Simulation summary

Calculations on monoclinic Bi$_4$LiNb$_3$O$_{14}$ (#15) with DFT (r2SCAN) yield a m* of holes at 2° from the c-axis of 1.3 m0, a m* of holes at 2° from the normal to (100) of 2.4 m0 and a m*$_h$,b of 3.8 m0.

Calculations on rhombohedral perovskite Cl$_3$CsGe with r2SCAN+rVV10 yield a C11 of 26.6 GPa, a C12 of 6.9 GPa, a C13 of 11.9 GPa, a C33 of 21.3 GPa, a C44 of 14.0 GPa and a C14 of 5.4 GPa.

Calculations on tetragonal CrNi (#123) with DFT (r2SCAN) yield a bulk resistivity times mean free path along the axis where the product is largest of 12.5 ×10⁻¹⁶ Ω m² and a degree of spin polarization of the current of 3 %.

Calculations on Sc8IrPd2 (C2/m) with DFT (r2SCAN) yield a volume per atom of 20.7 Å³ per atom.

Calculations on monoclinic C$_{16}$H$_{19}$NO$_2$ (#5) with r2SCAN+rVV10 yield an E$_f$ of -0.19 eV atom⁻¹.

With DFT (r2SCAN), we obtain for MgSb2O4 (P42/mbc) a compression modulus of 57 GPa.

With DFT (r2SCAN), we obtain for monoclinic Cr$_5$FrS$_8$ (#12) a m$_e$* of 1.40 m0.

With r2SCAN+rVV10, we obtain for monoclinic BiInS (#12) a G-modulus of 9.8 GPa, an elastic modulus of 25.3 GPa, a Poisson's ratio ν of 0.28, a theoretical density of 6.59 g/cm3, a bulk modulus of 17.1 GPa and a universal elastic anisotropy index of 5.2.

Calculations on tetragonal GeLa$_2$Ni$_4$Sn$_3$ (#115) with DFT (r2SCAN) yield an ε$_2$ at 3 eV excluding the intraband (Drude) term of 9.2 and an ε$_2$ at 5 eV excluding the intraband (Drude) term of 8.4.

Calculations on trigonal FrO$_4$RbS (#156) with DFT (r2SCAN) yield a m$_e$* of 0.43 m0.

Measurements on Co2FeGa (Fm-3m) find a saturation moment per atom of 1.29 μB (at 4.2 or 5 K). With DFT (r2SCAN), we obtain for Heusler Co$_2$FeGa a net magnetic moment μ of 1.29 μB/atom.

Calculations on BeInF3 (Pnma) with DFT (r2SCAN) yield a hull distance of 72 meV/atom, an energy of cohesion of 4.55 eV atom⁻¹ and a theoretical density of 4.13 g/cm3.